Calculated properties

| crystal | space group | case | method | remark | result |
|---|---|---|---|---|---|
| a 5-atom Al cluster on monolayer 1T-HfS2 | - | lowest form found, unreacted with the surface | r2SCAN+rVV10 | this method missed its lab check | energy gain per atom on clustering of isolated adatoms (positive if clustering is favourable) 0.08 eV; single-atom removal energy, referenced to an isolated adatom on the surface 0.02 eV; energy per atom relative to the bulk metal 1.28 eV; energy released per atom on forming the adsorbed cluster from free gas-phase atoms (positive if exothermic) 2.46 eV; splitting energy into 3-atom + 2-atom adsorbed clusters 0.44 eV |
| single-layer SnS-type PbGeS2 with upper Ge/S and lower Pb/S atoms | - | initialized with a polar distortion and relaxed | LDA | not checked against measurements | armchair lattice constant 4.140 Å; zigzag-direction cell parameter 3.896 Å; out-of-plane distance Δz between the two surface atomic planes 2.71 Å; armchair component of the polar cation displacement 0.291 Å; in-plane 2D polarization 259 pC/m; step in the planar-averaged electrostatic potential, upper vacuum minus lower -1.176 V |
| amorphous Ga-Zn-O with Ga:Zn = 1:5 | - | O atom (neighbours Ga at 1.91 Å (which has 5 O), Zn at 1.93 Å (4 O), Zn at 2.05 Å (4 O), Zn at 2.08 Å (4 O); 2.76 Å from the defect) at interstitial H (charge -1; as H on metal; nearest metals Zn at 1.6 Å, Ga at 2.6 Å, Zn at 2.7 Å, Zn at 3.0 Å and Ga at 3.0 Å) | HSE06 on r2SCAN geometries | such values missed their lab check; a learned potential made the glass; usually not the lowest form at this charge; includes a lasting rearrangement of the glass; the sign means little, as η is near 1 | C_Q(¹⁷O) 2.25 MHz; EFG tensor asymmetry 1 |
| gas-phase abstraction Rh(EtCp)(cod) + OH → Rh(cyclo[C(CH2CH2)CHCHCHCH])(cod) + H2O | - | cod: 1,5-cyclooctadiene | PW6B95-D3(BJ)//ωB97X-D3(BJ) | the same calculation in ωB97M-V missed its lab check on activation energies | enthalpy of the doublet transition state relative to the separated reactants at 298 K -6.2 kJ/mol |
| baddeleyite-type HfO2 | - | Ti–N complex (Ti_Hf–N_i), N↑ − N↓ equivalent to 1 μB at q = 0 and 0 μB at q = -1 | HSE06 + one-dimensional multiphonon theory | one charge is never the lowest (negative U); the host also self-traps holes; other routes probably dominate; depends on where the coupling is taken; such values missed their lab check badly, and real capture can be far faster | direct non-radiative multiphonon capture cross-section for holes at 300 K, defect initially in charge state -1 1.3e-19 cm²; direct non-radiative multiphonon capture cross-section for holes at 150 K, defect initially in charge state -1 7.7e-20 cm²; direct non-radiative multiphonon capture cross-section for holes at 450 K, defect initially in charge state -1 2.7e-19 cm²; Cp (300 K, direct multiphonon capture, defect charge q = -1 before capture) 8.6e-13 cm³/s; activation energy of the hole capture cross section near 300 K for charge state -1 0.04 eV |
| a shorted capacitor of wurtzite Zn0.67Mg0.33O (0001) between N-ended WN(0001) electrodes | - | 8 cation planes thick, ordered alloy with zigzag chains of the rarer cation, NiAs-type WN strained to fit the film, abrupt single-domain model | r2SCAN+rVV10 | the same calculation in HSE06 missed its lab check; an electrode reconstructed; carriers spilled into the film in r2SCAN+rVV10, so barriers and fields reflect a pinned band edge, not the interface | electron SBH at the interface on the tail side of the polarization vector 2.25 eV; electron barrier height for polarization directed toward the interface 1.73 eV; p-type Schottky barrier with polarisation pointing away from the interface -0.09 eV; p-type Schottky barrier with polarisation pointing towards the interface 0.43 eV |
| periodic bulk crystal of ZnCl2 | Pna21 | etch reaction ZnCl2(s) + SMe2(g) → ZnCl2(SMe2)(g) | rev-vdW-DF2//r2SCAN+rVV10 | only r2SCAN+rVV10 has a lab check's verdict | total reaction energy per atom removed 0.58 eV |
| Ru substitution for Cu at the (112)[1-10] symmetric tilt GB in CuAl2 (θ phase) | - | on the Cu site under the strongest compression, 1 solute/0.83 nm² | r2SCAN | not checked against measurements | E_seg relative to a substitutional site in bulk CuAl2 (negative if bound) -0.55 eV |
| Si(110)–H (one H per top Si atom) modified by 1.6 nm⁻² of added H | - | recoil ejection of H from the surface, T = 0 K, cell area A = 1.25 nm², E_recoil = 3.901 eV, outward and ⊥ surface, outermost H bound to 1 surface Si, single trajectory | r2SCAN molecular dynamics | - | outward normal displacement of H at t = 2.07 fs 0.53 Å; outward normal displacement of H at t = 4.69 fs 1.05 Å; outward normal displacement of H at t = 8.47 fs 1.56 Å; outward normal displacement of H at t = 13.69 fs 2.04 Å |
| an extra Ge atom in amorphous AlN | - | charge 0, mean over cells | DD-PBE0 on r2SCAN geometries | not checked against measurements; a learned potential made the glass; a lower path may be missing | energy barrier to migrate 10 Å from the most stable site 4.36 eV |
| N_O defect in a-Ga-Zn-O (Ga/Zn = 1/2) | - | EF − E_CBM = 0, vs. ½N2 and ½O2 | r2SCAN | a learned potential made the glass; not checked against measurements, and a related check on crystals missed | SD of E_form over sites (charge state +1) 0.47 eV; SD of E_form over sites (charge state -1) 0.31 eV |
| amorphous In-Zn oxide (In:Zn = 2:1) | - | O atom (bonded to 3 In and 1 Zn; 2.96 Å from the defect) at interstitial H (charge -1; as H on metal; nearest metals Zn at 1.8 Å, In at 1.9 Å, Zn at 2.3 Å, Zn at 2.9 Å and In at 3.5 Å) | HSE06 on r2SCAN geometries | such values missed their lab check; a learned potential made the glass; usually not the lowest form at this charge | C_Q(¹⁷O) 3.27 MHz |
| non-crystalline In–Ga–Zn oxide with [In]:[Ga]:[Zn] = 5:1:6 | - | Zn atom (bonded to 4 O; 2.88 Å from the defect) at an O vacancy (charge +2; the missing O was bonded to 2 In and 2 Zn; nearest metals In at 2.2 Å, Zn at 2.5 Å, Zn at 2.5 Å, Zn at 2.9 Å and Zn at 3.2 Å) | HSE06 on r2SCAN geometries | such values missed their lab check; a learned potential made the glass; includes a lasting rearrangement of the glass | C_Q(⁶⁷Zn) -14.2 MHz |
| O diffusion along the (21-31) twin boundary in hcp Ru | - | - | RPBE | the same calculation in r2SCAN missed its lab check | solute segregation energy from the preferred site in bulk ruthenium (negative for binding) -1.95 eV |
| gaseous Rh(Me-amd)(C2H4)2 | - | name: (N,N'-dimethylacetamidinato)bis(ethylene)rhodium | binary-encounter-Bethe (BEB) theory on Hartree-Fock orbitals with an ωB97M-V threshold | not checked against measurements | electron-impact total ionization cross section (TICS) at 8 eV 0.162 Å²; electron-impact total ionization cross section (TICS) at 10 eV 0.883 Å² |
| 4H-SiC | - | S–C complex (S_C–C_i), 4H polytype, charge +1, spin 1/2, on the hexagonal site of C, about C1 symmetry, nucleus: Si with 3 C at 1.80 to 1.85 Å and 1 S at 2.19 Å, 2.31 Å from the atom with the most spin | PBEsol on HSE06 geometries | the isotropic part lacks core polarization | Fermi-contact hyperfine coupling a for silicon-29 -59.1 MHz; ²⁹Si anisotropic hyperfine parameter b (with A∥ = a + 2b) -4.70 MHz |